Calculated properties

According to VASP (PBEsol with hybrid band edges), GaN:Mg (N_Mg = 10^15 cm⁻³, T_growth = 920 °C, anion share = 1) has an acceptor ionization energy of 0.529 eV. At the DFT (r2SCAN) level, barium tantalum oxide (Ba5Ta2O10) in C2/m shows a volume of 18.5 Å3/atom. According to r2SCAN+rVV10, HfSnO4 in Pmn21 has a density of 8.16 g cm⁻³, an energy relative to competing phases of 29 meV per atom and a cohesion energy of 6.47 eV per atom. At the HSE (32% exact exchange) level, Ge in Al48N48 at +1% strain shows an energy of formation from the unstrained binaries of -2 meV per cation. At the DFT (r2SCAN) level, a chromium monoboride(111) slab in Cmcm shows an E_surf of 2.74 J m-2. According to DFT (r2SCAN), barium hafnium titanium oxide (Ba3HfTi2O9) in Cm has a volume of 13.4 Å3/atom. At the VASP (PBEsol) level, GaP with 4×10¹⁴ cm⁻³ Zn at +0.15% strain shows an E_b of 55.0 meV and an rms radius r_rms of 2.23 nm. At the DFT (r2SCAN) level, TiBH in R-3m shows a total magnetic moment per atom of 0.00 μB per atom. At the r2SCAN+rVV10 level, AgCl in P63/mmc shows a ΔH_f of -0.66 eV per atom. Measurements on AgCl (Fm-3m) find a formation enthalpy of -30.4 kcal/mol (298 K). At the RPBE level, a (010)-oriented surface of Ca-Ru-Al compound Ca2Ru2Al in Cmce shows an activation barrier E_a for dissociating gaseous N2 on the surface, calculated with the RPBE functional of 0.31 eV, an activation barrier E_a for N2(ads) dissociation calculated with the RPBE functional of 0.67 eV, a transition-state energy E_TS for dissociative adsorption of N2 with the RPBE functional of 0.31 eV, a non-dissociative N2 adsorption energy with the RPBE functional of -0.36 eV and a RPBE energy of N2 fragments coadsorbed on neighboring sites of -0.61 eV. According to GW (G0W0@r2SCAN), Mg2(CN2)Cl2 in P-3m1 has a calculated bandgap of 6.70 eV. At the DFT (r2SCAN) level, Y3S2F5 in R-3m shows a ΔH_f of -3.75 eV per atom. According to DFT (r2SCAN), Zr3Ni in Cmcm has a volume of 19.9 Å3/atom. According to DFT (r2SCAN), potassium yttrium nickel arsenide (KYNi4As4) in P4/mmm has a ΔH_f of -0.62 eV per atom. At the DFT (r2SCAN) level, sodium barium oxide (Na4BaO3) in R-3 shows a total magnetic moment per atom of 0.00 μB per atom. At the DFT (r2SCAN) level, erbium iron silicide (Er2FeSi2) in C2/m (remark: 4f moments left out) shows a largest site-resolved magnetic moment of 2.28 Bohr magnetons, a saturation magnetic polarisation J_s of 0.00 T, a magnitude of the spin polarisation P at the Fermi energy of 0.0 % and a magnetic energy difference ΔE = E_other − E_FM (lowest-energy other order) of -84 meV per magnetic atom.